{"compound": "gas-phase reaction SiMe3(OH) → SiMe3 + OH", "method": "a collision-limit estimate on PBE0-D3(BJ)", "remark": "not checked against measurements", "upper limit of log10 k∞ (k∞ in s⁻¹) at 200 °C": -39.6, "upper limit of log10 k∞ (k∞ in s⁻¹) at 300 °C": -29.7, "upper limit of log10 k∞ (k∞ in s⁻¹) at 400 °C": -22.6}
{"compound": "the gas-phase reaction BBr3(NHMe2) → BBr3 + HNMe2", "method": "a collision-limit estimate on r2SCAN-D4//PBE0-D3(BJ)", "remark": "not checked against measurements", "upper limit of log10 k∞ (k∞ in s⁻¹) at 200 °C": 4.2, "upper limit of log10 k∞ (k∞ in s⁻¹) at 300 °C": 6.8, "upper limit of log10 k∞ (k∞ in s⁻¹) at 400 °C": 8.6}
{"compound": "gas-phase reaction ZrCp2(OH)2 → ZrCp2(OH) + OH", "method": "a collision-limit estimate on ωB97M(2)//PBE0-D3(BJ)", "remark": "not checked against measurements", "upper limit of log10 k∞ (k∞ in s⁻¹) at 200 °C": -30.1, "upper limit of log10 k∞ (k∞ in s⁻¹) at 300 °C": -21.6, "upper limit of log10 k∞ (k∞ in s⁻¹) at 400 °C": -15.7}
{"compound": "gas-phase reaction VCl3(NCO) → VCl3 + NCO", "method": "a collision-limit estimate on ωB97M(2)//PBE0-D3(BJ)", "remark": "not checked against measurements", "upper limit of log10 k∞ (k∞ in s⁻¹) at 200 °C": -18.4, "upper limit of log10 k∞ (k∞ in s⁻¹) at 300 °C": -12.0, "upper limit of log10 k∞ (k∞ in s⁻¹) at 400 °C": -7.5}
{"compound": "gas-phase reaction GaMe2(NEtMe) → GaMe2 + NEtMe", "method": "a collision-limit estimate on ωB97M(2)//PBE0-D3(BJ)", "remark": "not checked against measurements", "upper limit of log10 k∞ (k∞ in s⁻¹) at 200 °C": -18.1, "upper limit of log10 k∞ (k∞ in s⁻¹) at 300 °C": -11.5, "upper limit of log10 k∞ (k∞ in s⁻¹) at 400 °C": -6.9}
{"compound": "gas-phase reaction TaCl4(OEt) → TaCl3(OEt) + Cl", "method": "a collision-limit estimate on r2SCAN-D4//PBE0-D3(BJ)", "remark": "not checked against measurements", "upper limit of log10 k∞ (k∞ in s⁻¹) at 200 °C": -25.8, "upper limit of log10 k∞ (k∞ in s⁻¹) at 300 °C": -18.3, "upper limit of log10 k∞ (k∞ in s⁻¹) at 400 °C": -13.1}
{"compound": "the gas-phase reaction GaCl(OH)2 → GaCl(OH) + OH", "method": "a collision-limit estimate on CCSD(T)//PBE0-D3(BJ)", "remark": "not checked against measurements", "upper limit of log10 k∞ (k∞ in s⁻¹) at 200 °C": -28.7, "upper limit of log10 k∞ (k∞ in s⁻¹) at 300 °C": -20.5, "upper limit of log10 k∞ (k∞ in s⁻¹) at 400 °C": -14.8}
{"compound": "gas-phase reaction [YMe3]2 → 2 YMe3", "method": "a collision-limit estimate on ωB97M-V//PBE0-D3(BJ)", "remark": "not checked against measurements", "upper limit of log10 k∞ (k∞ in s⁻¹) at 200 °C": -4.7, "upper limit of log10 k∞ (k∞ in s⁻¹) at 300 °C": -0.5, "upper limit of log10 k∞ (k∞ in s⁻¹) at 400 °C": 2.4}